Computed values

According to ωB97X-D3(BJ), the product complex of the gas-phase ligand exchange RhCl3 + In(CH3)3 → Rh(CH3)Cl2 + In(CH3)2Cl (singlet) has a Rh–Cl distance (bond broken in the reaction) of 4.43 Å, a bond order (Mayer) of the Rh–Cl bond broken on going from reactants to products of 0.00, an In–C distance (bond broken in the reaction) of 3.10 Å, a bond order (Mayer) of the In–C bond broken on going from reactants to products of 0.00, a rhodium–carbon distance for the bond that the reaction forms of 2.00 Å and a Mayer bond order for the rhodium–carbon bond established in the course of the reaction of 1.08.
At the ωB97X-D3(BJ) level, an intermediate of the gas-phase ligand exchange RhCl3 + GeH4 → RhHCl2 + GeH3Cl (singlet, whose only reacting bonds are the old Rh-Cl and the new Rh-H) shows a Rh–Cl distance (bond broken in the reaction) of 2.27 Å, a bond order (Mayer) of the Rh–Cl bond broken on going from reactants to products of 0.84, a Ge–H distance (bond broken in the reaction) of 2.13 Å, a bond order (Mayer) of the Ge–H bond broken on going from reactants to products of 0.09, a rhodium–hydrogen distance for the bond that the reaction forms of 1.50 Å and a Mayer bond order for the rhodium–hydrogen bond established in the course of the reaction of 0.80.